{"formula": "isolated system of one neutral potassium atom and one neutral zinc atom", "case": "lowest state identified, negative values mean the zinc end is negative", "xc": "scalar-relativistic r²SCAN", "dipole moment at a separation of 0.5 Å [D]": -0.04, "dipole moment at a separation of 0.6 Å [D]": -1.47, "dipole moment at a separation of 0.7 Å [D]": -3.02, "dipole moment at a separation of 0.8 Å [D]": -3.83, "dipole moment at a separation of 0.9 Å [D]": -4.55, "dipole moment at a separation of 1 Å [D]": -5.22}
{"formula": "InAs (space group F-43m) doped with 6.6×10²⁰ cm⁻³ Si occupying 3.7% of the In sublattice", "case": "periodic doping, neutral charge state, lattice vectors held at pristine r2SCAN+rVV10 values, SOC off", "xc": "HSE06 on r²SCAN geometries", "remark": "this method missed its lab check", "Burstein–Moss shift of the undoped host at the same electron concentration in the rigid-band approximation [eV]": 1.514, "optical effective mass of the undoped host in the rigid-band approximation at the same electron concentration [m₀]": 0.233, "bare plasma frequency ω_p of the pristine host under rigid-band n-type doping to the same carrier density [eV]": 1.97}
{"formula": "gas-phase dissociative electron attachment e⁻ + NsBu2 → CH3CH2CHNCH(CH3)CH2CH3 + CH3⁻", "case": "parent molecule: di-sec-butylaminyl radical", "xc": "B2GP-PLYP-D3(BJ)//ωB97X-D3(BJ)", "remark": "not checked against measurements", "thermochemical threshold at 0 K [eV]": 0.76}
{"formula": "anatase TiO2", "case": "Ge replacing Ti (Ge(Ti)), lowest-energy configuration for each charge state", "xc": "DD-r²SCAN", "remark": "not checked against measurements", "ΔV_rel (q = +1, E_F = E_V) [Å³]": -0.7, "charge-state +1 relaxation volume, Fermi level pinned to the conduction band edge [Å³]": -1.0}
{"formula": "gas-phase reaction [ZnH(OtBu)]2 → 2 ZnH(OtBu)", "xc": "a collision-limit estimate on CCSD(T)//PBE0-D3(BJ)", "remark": "not checked against measurements", "log10 of the upper limit to the high-pressure-limit rate constant (s⁻¹) at 200 °C": -1.4, "log10 of the upper limit to the high-pressure-limit rate constant (s⁻¹) at 300 °C": 2.2, "log10 of the upper limit to the high-pressure-limit rate constant (s⁻¹) at 400 °C": 4.7}
{"formula": "NbF5 + (CH3)3CNH2 → Nb((CH3)3CNH)F4 + HF (protonolysis, gas phase)", "xc": "transition-state theory with Eckart tunneling on PBE0-D3(BJ)//ωB97X-D3(BJ)", "remark": "the same calculation in ωB97M-V missed its lab check on rates; the pair may be trapped as a complex", "log₁₀[k_∞(100 °C)/(cm³ molec⁻¹ s⁻¹)]": -19.9, "log₁₀[k_∞(200 °C)/(cm³ molec⁻¹ s⁻¹)]": -18.7, "log₁₀[k_∞(300 °C)/(cm³ molec⁻¹ s⁻¹)]": -17.9, "log₁₀[k_∞(400 °C)/(cm³ molec⁻¹ s⁻¹)]": -17.3}
{"formula": "monoclinic CuAl", "sg": "C2/m", "case": "(110)-oriented surface, outer planes as cut: Al/Cu/Al/Cu at depths of 0.0/0.5/0.8/1.0 Å, axes: 12.1 × 4.1 × 6.9 Å", "xc": "r²SCAN+rVV10//rev-vdW-DF2", "remark": "not checked against measurements", "electron work function [eV]": 4.6}
{"formula": "atomic H coadsorbed with 2.9 preadsorbed (CH3)3CN per nm² on Mo(110)", "case": "lateral cell area: 1.75 nm²", "xc": "rev-vdW-DF2", "smallest bond length between H of the adsorbate and Mo of the surface [Å]": 1.93}
{"formula": "clean nickel (111) surface", "case": "ordered monolayer of the thiol C4H10S (R-SH → RS* + ½ H2, R = butyl), areal density 5.5 nm⁻², 2-molecule supercell", "xc": "r²SCAN+rVV10 on rev-vdW-DF2 geometries", "remark": "not checked against measurements; uncertain by about 0.2 μB", "ΔM_spin of the FM slab upon adsorption [μB per molecule]": -0.3}
{"formula": "gaseous HfCpBr", "case": "name: bromo(cyclopentadienyl)hafnium", "xc": "ωB97M-V//ωB97X-D3(BJ)", "remark": "not checked against measurements; spin-contaminated", "anion vertical electron detachment energy (VEDE) [eV]": 0.69}
{"formula": "silicon (100) surface, 2×1 dimer reconstruction, with one hydrogen atom on each dimer atom", "case": "reaction Si-H* + SiH3(NSi2H6) → Si-SiH3* + disilazane, slab cell with a surface area of 1.18 nm²", "xc": "r²SCAN+rVV10", "remark": "not checked against measurements", "reaction energy to the adsorbed products, relative to the separated reactants [eV]": -0.04, "reaction energy between isolated reactants and isolated products [eV]": 0.24, "product desorption energy [eV]": 0.28}
{"formula": "hexagonal AlB2", "sg": "P6/mmm", "case": "geometry optimized at the r²SCAN level", "xc": "PBEsol", "(ρ₀λ)_a, constant mean free path [×10⁻¹⁶ Ω m²]": 10.7, "ρ₀λ product along c (constant mean free path approximation) [×10⁻¹⁶ Ω m²]": 6.68, "ρλ product (constant mean free path, from the direction-averaged conductivity) [×10⁻¹⁶ Ω m²]": 8.93}
{"formula": "isolated system of one neutral zinc atom and one neutral iridium atom", "case": "head-on impact, CM-frame energies, lowest electronic state obtained", "xc": "scalar-relativistic LDA", "remark": "not checked against measurements", "minimum internuclear distance at a collision energy of 300 eV [Å]": 0.879, "minimum internuclear distance at a collision energy of 1000 eV [Å]": 0.660, "minimum internuclear distance at a collision energy of 3000 eV [Å]": 0.4867}
{"formula": "oxygen vacancy occupied by one hydrogen atom in amorphous InGaZnO4 (quench rate 3 K/ps)", "case": "q = -1, d(H–In) = 1.75 Å, d_min(H···O) = 2.41 Å", "xc": "r2SCAN", "remark": "a learned potential made the glass; this method's wavenumbers just missed their lab check", "highest harmonic vibrational frequency of H [cm-1]": 1671, "Bader charge of H [e]": -0.40}
{"formula": "pristine Cu(111)", "case": "reaction Hf(NMe2)4 → C8H23HfN4* + H* (by C-H scission; Hf(NMe2)4 = tetrakis(dimethylamido)hafnium) at a full inhibitor layer of 1,3-dimethylimidazol-2-ylidene (bound by IMe → C5H7N2* + ½ H2; 3.4 per nm²), less one molecule per cell,, 10 Pa gas pressure, 1.48 nm² cell", "xc": "transition-state theory on r²SCAN+rVV10", "remark": "not checked against measurements; a product has no bond to the surface, and might desorb; assumes that the H is carried off; from a constrained structure, not a true saddle; its electronic state is in doubt; the inhibitors move aside, over an unknown barrier; with estimated vibrations", "log10 of the net rate per site in s⁻¹ at 150 °C, for this reaction in the absence of competing ones": -11.3, "log10 of the net rate per site in s⁻¹ at 250 °C, for this reaction in the absence of competing ones": -10.2, "log10 of the net rate per site in s⁻¹ at 350 °C, for this reaction in the absence of competing ones": -9.4}
{"formula": "gas-phase electron-impact dissociative ionization e + AsO2Cl → AsO2⁺ + Cl + 2e", "xc": "CCSD(T)//ωB97X-D3(BJ)", "remark": "not checked against measurements", "thermochemical threshold at 0 K [eV]": 13.31}
{"formula": "amorphous SiO2 with 4.1 OH/nm²", "case": "H2O adsorbed on a full inhibitor layer of acetic acid (bound by AcOH + OH* → C2H3O2* + H2O; 3.4 per nm²), slab cell with a surface area of 1.45 nm²", "xc": "transition-state theory on rev-vdW-DF2//r²SCAN+rVV10", "remark": "r2SCAN+rVV10 missed its lab check on layers' densities and losses; one patch of a glass that a learned potential made; the slab has a lower form", "E_a(molecular desorption, 250 °C) in the Arrhenius rate law [eV]": 0.45, "log10(k_des/s⁻¹) for molecular desorption at 150 °C": 10.7, "log10(k_des/s⁻¹) for molecular desorption at 250 °C": 11.8, "log10(k_des/s⁻¹) for molecular desorption at 350 °C": 12.5, "log10(k_des/s⁻¹) for molecular desorption at 450 °C": 12.9}
{"formula": "rutile TiO2 with 1 Al for Ti and 1 Ta for Ti in 8 formula units", "case": "lowest arrangement found, stress-free, space group Cm, the ideal rutile cell's axes a ≤ b", "xc": "PBEsol on r²SCAN+rVV10 geometries", "remark": "not checked against measurements", "average BEC of Ta along a [e]": 7.09, "mean Born charge of tantalum in the b direction [e]": 7.09, "mean Ta Born charge Z* parallel to the c axis [e]": 8.60, "average BEC of O along a [e]": -2.90, "mean Born charge of oxygen in the b direction [e]": -2.90, "mean O Born charge Z* parallel to the c axis [e]": -3.40}
{"formula": "hexagonal GaN", "case": "Hg replacing Ga (Hg(Ga)), lowest-energy configuration for each charge state", "xc": "DD-r²SCAN", "remark": "not checked against measurements", "lowest principal value of the elastic dipole tensor for q = +1, E_F = E_VBM (positive = expansive) [eV]": 10.0, "intermediate principal value of the force dipole tensor (elastic dipole, positive for dilation of the crystal) in the +1 charge state, E_F at the valence band top [eV]": 12.1, "largest principal value of the elastic dipole tensor in charge state +1 with the Fermi level at the VBM (positive for lattice expansion) [eV]": 19.7}
{"formula": "methyl-terminated OSG (SiCOH) with Me/Si ≈ 0.67 (Si27C18O45H54 cell)", "case": "reaction Si-CH3 + H2 → Si-H + CH4 of one molecule with one Si-CH3 bond, at one 1.84 Å bond picked for a low product, with the attacked Si bonded to 3 O and 1 C, and the leaving C to 3 H and 1 Si at angles of 107°, 112° and 113° to the bond, with the molecule beside it, before it reacts", "xc": "r²SCAN+rVV10", "remark": "the glass is a bond-switching model", "q_Bader(attacked Si) [e]": 3.15, "Bader charge on the leaving C atom [e]": -0.77, "Bader charge on the attacking H atom of the molecule [e]": 0.00, "Bader charge q(H) of the transferred atom [e]": -0.01}
{"formula": "Σ9 (111)/(-1-15)[1-10] asymmetric tilt grain boundary in CsCl-type RuAl", "xc": "r2SCAN", "maximum interstitial hole radius (hole center to nearest nucleus) [Å]": 2.04}
{"formula": "amorphous HfO2 with 6.7 OH/nm²", "case": "reaction OH* + FC6H4NH2 → C6H5FN* + H2O, 10 Pa gas pressure, 1.19 nm² cell", "xc": "transition-state theory on rev-vdW-DF2//r²SCAN+rVV10", "remark": "this method missed its lab check on sticking probabilities; a lower path may exist; one patch of a glass that a learned potential made", "log10 of the net rate per site in s⁻¹ at 150 °C, for this reaction in the absence of competing ones": -4.3, "log10 of the net rate per site in s⁻¹ at 250 °C, for this reaction in the absence of competing ones": -2.9, "log10 of the net rate per site in s⁻¹ at 350 °C, for this reaction in the absence of competing ones": -2.0, "log10 of the net rate per site in s⁻¹ at 450 °C, for this reaction in the absence of competing ones": -1.3}
{"formula": "amorphous-phase Ga2O3", "case": "O atom (of a hydroxyl; neighbours Ga at 1.84 Å (which has 4 O), Ga at 1.87 Å (5 O); H at 1.006 Å; 1.01 Å from the defect) at interstitial H (charge +1; as a hydroxyl; nearest metals Ga at 2.3 Å, Ga at 2.4 Å, Ga at 2.4 Å, Ga at 2.8 Å and Ga at 3.0 Å), broadened by 1 eV, energy scale aligned to the experimental peak of ZnO", "xc": "r²SCAN with half a core hole", "remark": "not checked against measurements; a learned potential made the glass", "O K-edge XANES peak height (absolute cross section, peak 1 of 2) [Mb]": 0.89, "oxygen K-edge photoabsorption cross section at peak 2 of 2 [Mb]": 1.31}
{"formula": "diamond-cubic Ge", "sg": "Fd-3m", "case": "substitutional Ru (Ru(Ge)), lowest-energy configuration for each charge state", "xc": "DD-r²SCAN", "remark": "one charge would lose its carrier to a band", "ε(0/-) − E_v [eV]": 0.73, "d(E_T − E_V)/dp, 0/-1 level [meV/GPa]": 11, "pressure coefficient of the (0/-1) transition level relative to the conduction band, as depth below the CBM [meV/GPa]": 37}